Computed values

ordered HgSe0.25S0.75 [No. 6]
functional: r2SCAN+D3(BJ)
average electron effective mass: 0.49 mₑ

In2Ga4Te5Se [No. 8]
functional: HISS
average electron effective mass: 0.21 mₑ

WMo2S5Te [No. 8]
functional: rVV10
remark: doubtful
average electron effective mass: 0.68 mₑ

Sr6SiGeN6 [No. 146]
functional: PBEsol
remark: doubtful: the gap is so narrow that the bands may be inverted
average electron effective mass: 1.31 mₑ

Mg3HgTe2Se2 [Cmm2]
functional: PBEsol
average electron effective mass: 0.12 mₑ

CsRb3Br4F4 [Amm2]
functional: mBEEF
average electron effective mass: 1.55 mₑ

CoCl3 [C2/m], sheet, 1 layer
functional: HSE06
remark: doubtful
average electron effective mass: 3.04 mₑ

Be2Zn4TeSe5 [Cm]
functional: PBEsol
average electron effective mass: 0.13 mₑ

Rb3RhCl5F [Cm]
functional: PBEsol
remark: doubtful
average electron effective mass: 1.89 mₑ

Al6PAs5 [C2]
functional: HISS
average electron effective mass: 0.30 mₑ

SnAt2 [No. 186], sheet, 1-layer slab
functional: TASK
average electron effective mass: 0.24 mₑ

Sc4SbAs3O12 [No. 160]
functional: r2SCAN
average electron effective mass: 0.95 mₑ

In3Ga3Se4Te2 [No. 8], sheet, 1-layer slab
functional: r2SCAN+D3(BJ)
average electron effective mass: 0.19 mₑ

3R-silver indium oxide
functional: HSE06
average electron effective mass: 0.32 mₑ

SnF3 [Fm-3m]
functional: vdW-DF
average electron effective mass: 0.50 mₑ

MgCd3SSe3 [No. 8]
functional: r2SCAN
average electron effective mass: 0.15 mₑ